Computed values

LiAlC2O6 (0001) surface [R-3, No. 148]
functional: band alignment in G0W0 (on r2SCAN's bands)
ionisation energy by G0W0 at the most stable face: 8.69 eV
electron affinity by G0W0 at the most stable face: -0.01 eV

InPO3 [P21], (001) surface
functional: band alignment in G0W0 (on r2SCAN's bands)
ionisation energy by G0W0 at the most stable face: 6.52 eV
electron affinity by G0W0: 2.19 eV

BiLiTeO6 (2 1 0) surface [P4_2nm, No. 102]
functional: band alignment in G0W0 (on r2SCAN's bands)
remark: from the mean of two faces 0.4 eV apart
ionisation energy by G0W0 at the most stable face: 8.10 eV
electron affinity by G0W0: 6.15 eV

CsGa(SeO4)2 [P-3], (0001) surface
functional: band alignment in G0W0 (on r2SCAN's bands)
ionisation energy by G0W0 at the most stable face: 7.71 eV
electron affinity by G0W0 at the most stable face: 1.06 eV

RbGa2Al5O2N6 [Cmc21], (010) surface
functional: band alignment in G0W0 (on r2SCAN's bands)
ionisation energy by G0W0 at the most stable face: 2.50 eV
electron affinity by G0W0: -2.65 eV

Ba12Ga3AlTe2O24 [Pm], (001) surface
functional: band alignment in G0W0 (on r2SCAN's bands)
ionisation energy by G0W0 at the most stable face: 4.57 eV
electron affinity by G0W0: -0.08 eV

Ag2TeF6 (0 0 1) surface [P4_2/mnm, No. 136]
functional: band alignment in G0W0 (on r2SCAN's bands)
remark: a learned potential puts a cut that couldn't be used 0.06 J/m² lower; the crystal distorts in a learned potential
ionisation energy by G0W0 at the most stable face: 7.67 eV
electron affinity by G0W0: 2.66 eV

ZrCs6TeF8 (1 1 0) surface [Fm-3m, No. 225]
functional: band alignment in G0W0 (on r2SCAN's bands)
remark: about 1.5 eV more on a face of like energy; the crystal distorts in a learned potential
ionisation energy by G0W0 at the most stable face: 3.34 eV
electron affinity by G0W0: -0.96 eV

HfScMgRb3O6 (0001) surface [P-6c2, No. 188]
functional: band alignment in G0W0 (on r2SCAN's bands)
ionisation energy by G0W0 at the most stable face: 2.70 eV
electron affinity by G0W0: -3.79 eV

BeSrBa2O4 (1 0 1) surface [C2/c, No. 15]
functional: band alignment in G0W0 (on r2SCAN's bands)
remark: about 1.2 eV less on a face of like energy
ionisation energy by G0W0 at the most stable face: 4.76 eV
electron affinity by G0W0: -0.12 eV

Sr2AlO3F [P4/nmm], (001) surface
functional: band alignment in G0W0 (on r2SCAN's bands)
ionisation energy by G0W0 at the most stable face: 5.16 eV
electron affinity by G0W0 at the most stable face: -1.10 eV

Ac2La6O10NF (0 0 1) surface [P2/m, No. 10]
functional: G0W0@r2SCAN, with the vacuum from r2SCAN
ionisation energy by G0W0 at the most stable face: 4.66 eV
electron affinity by G0W0: 0.78 eV

PbO2 (0001) surface [P-3m1, No. 164]
functional: band alignment in G0W0 (on r2SCAN's bands)
ionisation energy by G0W0 at the most stable face: 8.79 eV
electron affinity by G0W0: 7.51 eV

orthorhombic YF3 (0 1 0) surface [Pnma, No. 62]
functional: band alignment in G0W0 (on r2SCAN's bands)
ionisation energy by G0W0 at the most stable face: 12.06 eV
electron affinity by G0W0 at the most stable face: -0.27 eV

Bi2CaO6 (0001) surface [P-31m, No. 162]
functional: band alignment in G0W0 (on r2SCAN's bands)
ionisation energy by G0W0 at the most stable face: 7.43 eV
electron affinity by G0W0: 4.51 eV

Hg2(S2)(SO4) [P21/m], (10-1) surface
functional: band alignment in G0W0 (on r2SCAN's bands)
remark: the crystal distorts in a learned potential
ionisation energy by G0W0 at the most stable face: 8.34 eV
electron affinity by G0W0: 4.69 eV

ordered K0.5Na0.5GaTi2O6 (1 0 0) surface [C2/c, No. 15]
functional: band alignment in G0W0 (on r2SCAN's bands)
ionisation energy by G0W0 at the most stable face: 5.63 eV
electron affinity by G0W0 at the most stable face: 0.22 eV